Computed values

We ran HSE06 on r2SCAN geometries on a Ga atom (bonded to 4 O at 1.83 to 1.84 Å) in amorphous oxide with a metal composition of In:Ga:Zn = 1:2:1 (undefected host, quenched structure no. 6) (remark: such values missed their lab check; a learned potential made the glass) and found that its ⁷¹Ga quadrupole coupling C_Q (eQV_zz/h) is 17.0 MHz.
We ran r²SCAN on a Ga atom (bonded to 4 O; 2.81 Å from the defect) at interstitial H (charge +1; as a hydroxyl; nearest metals Ga at 2.5 Å, Ga at 2.5 Å, Ga at 2.8 Å, Zn at 3.1 Å and Zn at 3.3 Å) in amorphous Ga-Zn mixed oxide with a molar Ga-to-Zn ratio of 5:1 (remark: such values missed their lab check; a learned potential made the glass) and found that its ⁷¹Ga quadrupole coupling C_Q (eQV_zz/h) is -7.4 MHz and its η_Q is 0.50.
When a Ga atom (bonded to 4 O; 3.96 Å from the defect) at an O vacancy holding one H (charge +1; as H on metal; the missing O was bonded to 1 In and 2 Ga; nearest metals Ga at 1.6 Å, In at 2.2 Å, Ga at 2.8 Å, In at 3.4 Å and Ga at 3.6 Å) in amorphous In-Ga mixed oxide with a molar In-to-Ga ratio of 1:1 is calculated with LAK on r2SCAN geometries (remark: such values missed their lab check; a learned potential made the glass; includes a lasting rearrangement of the glass), the ⁷¹Ga quadrupole coupling C_Q (eQV_zz/h) is -11.9 MHz.
When a Ga atom (bonded to 4 O; 3.78 Å from the defect) at an O vacancy (charge 0; the missing O was bonded to 2 Ga and 1 Zn; nearest metals Zn at 1.3 Å, Ga at 1.5 Å, Ga at 2.9 Å, Ga at 3.2 Å and Ga at 3.3 Å) in amorphous oxide with a metal composition of In:Ga:Zn = 1:4:1 is calculated with r²SCAN (remark: such values missed their lab check; a learned potential made the glass), the ⁷¹Ga quadrupole coupling C_Q (eQV_zz/h) is 20.9 MHz and the η_Q is 0.45.